DFT results

Task: estimate the r²SCAN result for the cesium silver carbide CsAgC2 [C2/m].
Answer: mean atomic volume 30.4 Å³/atom